According to HSE06, Zn5S2SeTe2 (R3m) has a computed minimum direct energy gap of 1.279 eV.
At the r2SCAN+rVV10 level, a neutral Zn interstitial in Zn3Al2Zr3N8 (Cm) (32-atom cell, from the pure elements) shows a formation energy E_f of 2.89 eV.
At the optB88-vdW level, Al2ZnPdSc4 (R-3m) shows a DOS near E_F (about ±0.4 eV) of 0.715 states/eV per atom.
At the HSE06 level, Hf4Nb2TiC7 (Imm2) shows a DOS near E_F (about ±0.4 eV) of 0.192 states/eV per atom.
At the PBEsol level, the In_Se^0 defect (next to 1 Ge and 3 In) in SnGeIn4Se8 (R3m) (28-atom supercell, elemental reference states) shows a formation energy E_f of 1.17 eV.
At the WC level, Ni6CoPt (P-6m2) shows a total magnetic moment per atom of 0.74 μ_B/atom.
At the PET-MAD-S 1.6 (machine-learned potential) level, the Zn_Al defect (8-fold site) in Al3Rh2Nb (P4/mmm) (1 out of 12) shows a substitution energy of 1.05 eV.
According to HSE06+D3(BJ), a neutral F vacancy (site 1 of 6) in BaRh2F12 (P-1) (30-atom cell) has a computed highest occupied to lowest unoccupied eigenvalue gap of 1.335 eV, a M_tot per cell of 7 μ_B and a maximum site-projected spin moment of 1.152 μ_B.
At the r²SCAN level, Hf substituting for Zr in Zr3PtNiAuZn3 (P3) (1 in 9) shows a DOS near E_F (about ±0.4 eV) of 0.558 states/eV per atom.
According to HSE06, the (110) Ag2W5 surface (C2/m) (4.4 Å slab) has a computed energy gap of 0.00 eV.
According to r²SCAN, the V_Li^0 defect in BiLi6KO6 (R-3m) (28-atom supercell, elemental reference states) has a formation energy E_f of 4.78 eV.
According to PBEsol, the Sr_i^0 defect in Al4Ag3AuSr2 (P-4m2) (30-atom supercell, elemental reference states) has a formation energy E_f of 2.71 eV.
According to HSE06, the (110) InGaAs2 surface (Pmc21) (3.6 Å slab) has an electron affinity of 3.31 eV.
According to r²SCAN, SnHfSr2Ba2S8 (Pm) has an E_form of -1.90 eV atom⁻¹.
According to optB86b-vdW, the (110) PtRh5 surface (P4/mmm) (7.6 Å slab) (remark: doubtful: it includes the strain energy of another functional's geometry) has a surface energy of 2.80 J/m^2.
At the r²SCAN level, Fe3Cr5 (Cmmm) shows a computed energy gap of 0.00 eV.
According to BLYP, Mg8SeTe7 (Pmm2) has an atomic volume of 34.7 Å^3/atom.
At the r²SCAN level, Ga substituting for Si in Zr2Ti2GeSi (P4mm) (1 in 4) shows a substitution energy of 0.95 eV.
At the HISS level, the Ti_In defect in CsCl-type InPd (doped with 12.5% titanium) shows a DOS near E_F (about ±0.4 eV) of 0.341 states/eV per atom.
At the r²SCAN level, the V_O^0 defect in Al4CN2O (I-42m) (40-atom supercell, elemental reference states) shows a formation energy E_f of 6.92 eV.
According to PBEsol, NbTi2CrN4 (P2/m) has an atomic volume of 9.4 Å^3/atom.
At the r²SCAN level, the (11-20) BiSc2Te surface (R-3m) (6.2 Å slab) shows a WF of 3.66 eV.
According to HISS, the I_Mg^0 defect in VMg2I6 (P-31m) (27-site supercell) (remark: doubtful) has a computed maximum bandgap in the neighbourhood of the Fermi energy of 1.946 eV and a M_tot per cell of 12 μ_B.
At the r²SCAN level, rock-salt MgSe (Fm-3m) shows a computed maximum bandgap in the neighbourhood of the Fermi energy of 2.478 eV and a computed highest occupied to lowest unoccupied eigenvalue gap of 2.478 eV. In experiments on MgSe (zincblende, F-43m), the band gap is 4.0 eV.
According to PBEsol, Sn substituting for In in In4PAsSb2 (I-42m) (1 in 16) (remark: doubtful) has a M_tot per cell of 0.248 μ_B and a maximum site-projected spin moment of 0.029 μ_B.
According to HSE06, Pt substituting for Al in hcp Al (P63/mmc) (1 in 36) (remark: doubtful: it includes the strain energy of another functional's geometry) has a substitution energy of -1.89 eV.
At the r2SCAN+rVV10 level, the Ag_K^0 defect in CoAgK2H6 (P-3m1) (30-atom supercell, elemental reference states) (remark: doubtful: it includes the strain energy of another functional's geometry) shows a formation energy E_f of 2.30 eV.
At the HSE06 level, the Ag_Mo^0 defect (8-fold site) in AgMo3 (Cmmm) (36-site supercell) shows a DOS near E_F (about ±0.4 eV) of 0.532 states/eV per atom.
At the PBEsol level, a (11-20) film of Sr2BiI (about 10 Å thick (on the ordered crystal's own axes)) shows an IP of 3.69 eV.
According to HSE06, the (100) surface of BiAs3Se6 (P21/m) (21.9 Å film) has a computed energy gap of 0.82 eV.
At the PBEsol level, Cd substituting for Ag (5-fold site) in BaAg3Sn (I4mm) (1 in 15) (remark: doubtful: the average over energy may be far from the value at the Fermi level itself, and can even change the other way) shows a DOS near E_F (about ±0.4 eV) of 0.424 states/eV per atom.
At the PBEsol level, W substituting for Ti (11-fold site) in Ti2Sn (P63/mmc) (1 in 24) shows a DOS near E_F (about ±0.4 eV) of 0.959 states/eV per atom.